When SrPbTi₂O₆ in P4/mmm (lattice fixed to that of SrCaTi₂O₆) is calculated with GGA-PBEsol, the calculated Eg^dir is 2.128 eV. When NaEuZn₂ in P4/mmm is calculated with GGA-PBE (remark: not the ground state; doubtful), the average electron speed at the Fermi level is 3.594 10⁵ m/s and the spin polarization near EF is 18.02 %.